LaIrO3 (Pnma) by HSE06 → calculated band gap 2.30 eV
monoclinic PSe2 (P21) by phonons at Γ and the response to a field (r2SCAN+rVV10) → static dielectric constant ε_s (AMSET input) 9.8, effective polar-mode energy E_po 14 meV